Calculated properties

[HSE06] polar orthorhombic (Pca21) ZrO2 with Y on 3.12% of the cation sites, Ga on 3.12% of the cation sites and compensating vacancies on 1.56% of the O sites, stress-free, one quasi-random Zr30YGaO63 cell: average clamped static dielectric constant = 25.6, ε11^S (static, a = long axis) = 21.1, static relative permittivity εr along the b axis at constant strain = 26.5, polar-axis (c) static dielectric constant, strain-clamped = 29.2
[LDA] tetragonal HfO2 in P42/nmc with non-compensating O vacancies at 1.56% of the O sites, Hf32O63 supercell, zero stress (remark: the same calculation in r2SCAN+rVV10 missed its lab check; functionals disagree widely): average clamped static dielectric constant = 59.7, lowest eigenvalue of the clamped static dielectric tensor = 18.2, intermediate principal component of the static permittivity tensor (clamped) = 74.5, greatest principal value of the static relative permittivity tensor at zero strain change = 86.4
[LDA] Hf-substituted rutile TiO2 (1 Hf_Ti per 16-f.u. cell), stress-free, space group Fmmm, the ideal rutile cell's axes a ≤ b, single domain at 0 K and fixed strain (remark: the same calculation in r2SCAN+rVV10 missed its lab check; functionals disagree over twofold along one direction; functionals disagree on whether it's polar; undoped rutile TiO2 comes out much too soft): mean static dielectric constant ε0 = 352, a-axis static dielectric constant = 266, b-axis static dielectric constant = 266, c-axis static dielectric constant = 520
[PBEsol] tetragonal P42/nmc HfO2 with Y substituting 18.8% of the cation sites and charge-compensating vacancies on 4.69% of the O sites, fully relaxed, single Hf26Y6O61 SQS (remark: the same calculation in r2SCAN+rVV10 missed its lab check; the tetragonal cell is distorted, and is tetragonal only on average; linear only in small fields; nearer to cubic than to tetragonal): average clamped static dielectric constant = 31.5, lowest eigenvalue of the clamped static dielectric tensor = 26.5, intermediate principal component of the static permittivity tensor (clamped) = 28.5, greatest principal value of the static relative permittivity tensor at zero strain change = 39.5
[PBEsol] Ruddlesden–Popper (RP) compound Ba3Zr2O7, stress-free, space group Cmcm, the ideal Ruddlesden-Popper cell's axes a ≤ b, single domain at 0 K and fixed strain (remark: functionals give different space groups): mean static dielectric constant ε0 = 43.4, a-axis static dielectric constant = 52.1, b-axis static dielectric constant = 52.1, c-axis static dielectric constant = 25.9
[HSE06] tetragonal (P42/nmc) HfO2 with La on 12.5% of the cation sites and compensating vacancies on 3.12% of the O sites, stress-free, one quasi-random Hf28La4O62 cell (remark: the same calculation in r2SCAN+rVV10 missed its lab check; the tetragonal cell is distorted, and is tetragonal only on average; linear only in small fields; nearer to cubic than to tetragonal): average clamped static dielectric constant = 30.9, lowest eigenvalue of the clamped static dielectric tensor = 27.0, intermediate principal component of the static permittivity tensor (clamped) = 27.5, greatest principal value of the static relative permittivity tensor at zero strain change = 38.2
[LDA] tetragonal (P42/nmc) Hf0.5Zr0.5O2 with Ga on 6.25% of the cation sites and compensating vacancies on 1.56% of the O sites, clamped to the polar phase's (001) plane at -2% biaxial strain, in its own lowest orientation, one quasi-random Hf15Zr15Ga2O63 cell (remark: the same calculation in r2SCAN+rVV10 missed its lab check): average clamped static dielectric constant = 40.0, out-of-plane static dielectric constant at fixed strain, with the fourfold axis along the film normal = 19.4, lowest eigenvalue of the clamped static dielectric tensor = 19.4, intermediate principal component of the static permittivity tensor (clamped) = 43.7, greatest principal value of the static relative permittivity tensor at zero strain change = 57.1
[PBEsol] tetragonal (P42/nmc) ZrO2 with Ba on 3.12% of the cation sites and compensating vacancies on 1.56% of the O sites, clamped to the polar phase's (001) plane at 0% biaxial strain, in its own lowest orientation, one quasi-random Zr31BaO63 cell (remark: the same calculation in r2SCAN+rVV10 missed its lab check; the tetragonal cell is distorted, and is tetragonal only on average; linear only in small fields; the atoms moved further after the cell was relaxed, which leaves some stress): average clamped static dielectric constant = 45.4, clamped static out-of-plane κ for a fourfold axis lying in the film plane = 58.0, lowest eigenvalue of the clamped static dielectric tensor = 23.2, intermediate principal component of the static permittivity tensor (clamped) = 53.8, greatest principal value of the static relative permittivity tensor at zero strain change = 59.1
[LDA] polar orthorhombic (Pca21) ZrO2 with Ta on 3.12% of the cation sites and N on 1.56% of the anion sites, stress-free, one quasi-random Zr31TaO63N cell: average clamped static dielectric constant = 24.9, ε11^S (static, a = long axis) = 21.5, static relative permittivity εr along the b axis at constant strain = 27.1, polar-axis (c) static dielectric constant, strain-clamped = 26.0
[r2SCAN] Sn-doped m-ZrO2 (P21/c), 18.8 cat% Sn, fully relaxed, single Zr26Sn6O64 SQS: average clamped static dielectric constant = 20.1, lowest eigenvalue of the clamped static dielectric tensor = 15.9, intermediate principal component of the static permittivity tensor (clamped) = 20.5, greatest principal value of the static relative permittivity tensor at zero strain change = 23.8
[LDA] Ce-doped m-ZrO2 (P21/c), 12.5 cat% Ce, fully relaxed, single Zr28Ce4O64 SQS: average clamped static dielectric constant = 21.0, lowest eigenvalue of the clamped static dielectric tensor = 17.8, intermediate principal component of the static permittivity tensor (clamped) = 21.6, greatest principal value of the static relative permittivity tensor at zero strain change = 23.7
[LDA] Dy-doped, O-deficient anatase TiO2 (2 Dy_Ti + 1 V_O in 12 f.u.), lowest-energy config. found, stress = 0, SG P1, ideal anatase axes, a ≤ b, single domain, const. strain, T = 0 K (remark: the same calculation in r2SCAN+rVV10 missed its lab check; the anatase cell is partly reconstructed): mean static dielectric constant ε0 = 26.3, a-axis static dielectric constant = 23.9, b-axis static dielectric constant = 27.7, c-axis static dielectric constant = 27.2
[r2SCAN] (Sc, Ta) co-doped monoclinic Hf0.5Zr0.5O2 (P21/c) with 12.5% Sc and 12.5% Ta on the cation sites, fully relaxed, single Hf12Zr12Sc4Ta4O64 SQS: average clamped static dielectric constant = 19.6, lowest eigenvalue of the clamped static dielectric tensor = 16.0, intermediate principal component of the static permittivity tensor (clamped) = 20.4, greatest principal value of the static relative permittivity tensor at zero strain change = 22.4
[r²SCAN+rVV10 with PBEsol's Born charges and ε∞] perovskite-phase SrTiO3 with Zr occupying 1 of the Ti sites in 4 formula units, (111) film at -2% biaxial strain, space group P1, pseudocubic axes a ≤ b ≤ c, single domain at 0 K and fixed strain (remark: this method missed its lab check; for one orientation of the dopants; the cell is polar, so this may be a frozen ferroelectric's response; omits the quantum motion that keeps real SrTiO3 non-polar): mean static dielectric constant ε0 = 189, zero-frequency dielectric constant for E ⊥ film plane = 240, a-axis static dielectric constant = 239, b-axis static dielectric constant = 274, c-axis static dielectric constant = 55.5
[r2SCAN] Gd-substituted polar orthorhombic ZrO2 with Gd on 18.8% of cation sites and 4.69% of the O sites vacant to compensate it, fully relaxed, single Zr26Gd6O61 SQS (remark: the polar phase is strongly distorted; a more distorted form of the stress-free polar phase is lower): average clamped static dielectric constant = 28.5, ε11^S (static, a = long axis) = 24.4, static relative permittivity εr along the b axis at constant strain = 27.5, polar-axis (c) static dielectric constant, strain-clamped = 33.8
[LDA] polar orthorhombic (Pca21) Hf0.5Zr0.5O2 with Si on 9.38% of the cation sites, stress-free, one quasi-random Zr15Hf14Si3O64 cell: average clamped static dielectric constant = 25.6, ε11^S (static, a = long axis) = 20.6, static relative permittivity εr along the b axis at constant strain = 26.9, polar-axis (c) static dielectric constant, strain-clamped = 29.2
[PBEsol] aluminum-doped ZrO2, monoclinic P21/c polymorph, 6.25% cation-site substitution, 1.56% of O sites vacant as compensation, epitaxial constraint: polar phase (001), biaxial strain +3%, orientation of lowest energy for this phase, 1 SQS, Zr30Al2O63 (remark: not checked against measurements): average clamped static dielectric constant = 20.1, εzz(0) at fixed strain, z along the film normal, long and twofold axes perpendicular to z = 22.2, average high-frequency dielectric constant ε∞ = 5.14, lowest eigenvalue of the clamped static dielectric tensor = 17.4, intermediate principal component of the static permittivity tensor (clamped) = 20.7, greatest principal value of the static relative permittivity tensor at zero strain change = 22.4
[r2SCAN] (Y, Ta) co-doped monoclinic HfO2 (P21/c) with 6.25% Y and 6.25% Ta on the cation sites, epitaxial constraint: polar phase (001), biaxial strain -2%, orientation of lowest energy for this phase, 1 SQS, Hf28Y2Ta2O64 (remark: not checked against measurements): average clamped static dielectric constant = 17.4, static ε^S33 in the film frame, long axis along the normal and twofold axis in the plane = 14.9, average high-frequency dielectric constant ε∞ = 4.61, lowest eigenvalue of the clamped static dielectric tensor = 14.4, intermediate principal component of the static permittivity tensor (clamped) = 18.5, greatest principal value of the static relative permittivity tensor at zero strain change = 19.2
[PBEsol] Ba-substituted polar orthorhombic HfO2 with Ba on 6.25% of cation sites and 3.12% of the O sites vacant to compensate it, (001) film, εxx = εyy = +2%, single SQS cell (Hf30Ba2O62) (remark: not checked against measurements): average clamped static dielectric constant = 26.5, κ along the surface normal of the film (static, fixed strain) = 27.1, average high-frequency dielectric constant ε∞ = 5.05, ε11^S (static, a = long axis) = 24.4, static relative permittivity εr along the b axis at constant strain = 27.9, polar-axis (c) static dielectric constant, strain-clamped = 27.1
[r2SCAN] monoclinic P21/c Hf0.5Zr0.5O2, epitaxial constraint: polar phase (001), biaxial strain +1%, orientation of lowest energy for this phase, 1 SQS, Hf16Zr16O64 (remark: not checked against measurements): average clamped static dielectric constant = 19.7, static ε^S33 in the film frame, long axis along the normal and twofold axis in the plane = 16.2, average high-frequency dielectric constant ε∞ = 4.73, lowest eigenvalue of the clamped static dielectric tensor = 15.9, intermediate principal component of the static permittivity tensor (clamped) = 21.3, greatest principal value of the static relative permittivity tensor at zero strain change = 21.7
[HSE06] m-HfO2 (space group P21/c) with substitutional La at 12.5% and Ge at 6.25% of cation sites plus charge-compensating vacancies at 3.12% of O sites, fully relaxed, single Hf26La4Ge2O62 SQS (remark: the monoclinic phase is strongly distorted): average clamped static dielectric constant = 19.4, lowest eigenvalue of the clamped static dielectric tensor = 16.3, intermediate principal component of the static permittivity tensor (clamped) = 20.3, greatest principal value of the static relative permittivity tensor at zero strain change = 21.6
[r²SCAN+rVV10 with PBEsol's Born charges and ε∞] perovskite-phase SrZrO3 with Ca occupying 4 of the Sr sites in 8 formula units, one quasi-random cell, stress-free, space group Pm, pseudocubic axes a ≤ b ≤ c, single domain at 0 K and fixed strain (remark: this method missed its lab check; the perovskite cell's tilts and polarity may come from its cation order; the cell is polar, so this may be a frozen ferroelectric's response): mean static dielectric constant ε0 = 35.5, a-axis static dielectric constant = 43.3, b-axis static dielectric constant = 34.1, c-axis static dielectric constant = 29.2
[PBEsol] anatase TiO2 with 1 Al for Ti and 1 Cl for O in 16 formula units, lowest arrangement found, stress-free, space group P1, the ideal anatase cell's axes a ≤ b, single domain at 0 K and fixed strain (remark: the same calculation in r2SCAN+rVV10 missed its lab check; the cell is polar, so this may be a frozen ferroelectric's response): mean static dielectric constant ε0 = 53.5, a-axis static dielectric constant = 51.4, b-axis static dielectric constant = 79.5, c-axis static dielectric constant = 29.5
[PBEsol] polar orthorhombic (Pca21) HfO2 with Sm on 6.25% of the cation sites and compensating vacancies on 1.56% of the O sites, stress-free, one quasi-random Hf30Sm2O63 cell: average clamped static dielectric constant = 22.7, ε11^S (static, a = long axis) = 20.1, static relative permittivity εr along the b axis at constant strain = 24.5, polar-axis (c) static dielectric constant, strain-clamped = 23.5